Computed values

YRhTe (space group F-43m)
functional: HSEsol+SOC
theoretical VBM–CBM gap: 0.73 eV

CdGaSbTe (space group R3m), +2.25% biaxial strain in the (0001) plane
functional: r²SCAN
lowest zone-center optical phonon frequency (negative if imaginary): 36.45 cm^-1